Q: What does LDA give for layered hexagonal (held flat) GaN with Zn on 16.7% of the cation sites and Hf on 16.7% of the cation sites (clamped to the wurtzite phase's (0001) plane at 0% biaxial strain, one quasi-random Ga32Zn8Hf8N48 cell) (remark: the same calculation in HSE06 missed its lab check)?
A: The calculated band gap (counting any defect levels) is 1.53 eV.

Q: What does rev-vdW-DF2 give for AlH2Cl/D0_23-ZrAl3(110) (Al-terminated)?
A: The shortest bond from adsorbate Al to surface Al is 2.64 Å, the shortest bond from adsorbate Al to surface Zr is 2.86 Å, the shortest bond from adsorbate H to surface Al is 1.75 Å, the Al-Cl bond length within the adsorbate is 2.15 Å and the Al-H bond length within the adsorbate is 1.79 Å.

Q: What does r2SCAN give for a substitutional lithium impurity at the gallium site in β-Ga2O3 (0 charge state, 4-fold coordinated Ga site, Cs symmetry)?
A: The mean distance from Li to 4 O neighbours (for the defect's Li) is 1.895 Å and the net spin moment is 2 μB.

Task: estimate the transition-state theory on HSE06-D3(BJ)//r2SCAN+rVV10 result for the etch step (*Ge)GeBr3 + HBr(g) → *GeH + GeBr4(g) (HBr breaking the last Ge-Ge back bond; once the site has reacted with 2 Br2) on Ge(100)(2×1) with two Br atoms per dimer (one on each Ge) (1.28 nm² slab model) (remark: r2SCAN+rVV10 missed its lab check on barriers; a barrierless path may exist; a higher saddle may lie on the way; includes the strain of a crowded layer; other bonds change too; the saddle covers only a later part of the step).
Answer: log10 of the rate of crossing the barrier in s⁻¹ (from the gas at 1 Torr, per free site, 600 °C) 4.2, log10 of the rate constant of crossing the barrier in s⁻¹ (from the start of the path, 25 °C) -2.0, log10 of the rate constant of crossing the barrier in s⁻¹ (from the start of the path, 250 °C) 3.5 and log10 of the rate constant of crossing the barrier in s⁻¹ (from the start of the path, 600 °C) 6.5

Q: What does r2SCAN give for amorphous As2Se3 with one added Co atom (ground-state site in each structural model, averaged over models) (remark: not checked against measurements; a learned potential made the glass; the guest binds to a flaw of the glass in some cells)?
A: The transition level above valence band (+2/+1) is 0.14 eV, the transition level above valence band (+1/0) is 0.37 eV and the transition level above valence band (0/-1) is 0.82 eV.

Q: What does harmonic transition-state theory on RPBE//rev-vdW-DF2 give for the reaction Sc(acac)3* → Sc(acac)2* + acac* on Al/Sc-terminated Al3Sc(111) precovered with 15.3 Al per nm² (2.03 nm² cell, acac: acetylacetonate) (remark: the barrier may be far too high, as the path may not begin at the reactant's lowest pose; the surface itself rearranges; DFT didn't follow the whole path; may be too fast, as any rise to the separated fragments isn't counted)?
A: The log10 of the reaction probability per collision from the gas (300 °C) is -19.2.

Q: What does one-shot HSE06 on r2SCAN+rVV10 orbitals and geometries give for a T-phase (P42/nmc) Hf0.5Zr0.5O2 (101) film with 6 layers of metal ions and vacuum on both sides (indices on the 3.6×3.6×5.2 Å cell, Hf/Zr in alternate planes, no passivation, 2 Sc_Hf and 1 V_O per 45 Å² supercell, dopants directly beneath the surface cation layer) (remark: not checked against measurements; the doped film is only metastable)?
A: The solution energy (taking up bixbyite Sc2O3 and giving off monoclinic HfO2) is -0.193 eV per Sc.

Task: estimate the rev-vdW-DF2 result for the band of the wag of GeH2 bonded to Ge and Si (mixed with the twist of GeH2 bonded to Ge and Si; bend of SiH bonded to three Si; one mode per cell) at the reacting site after the step Ge2H6(g) → Ge2H5* + H* (at the two atoms of one dimer (bare Si and bare Si)) on Si(001)-2×1 with adsorbed H on all spectator sites (A_cell = 2.4 nm²) (remark: the product may have lower forms).
Answer: harmonic wavenumber 588 cm-1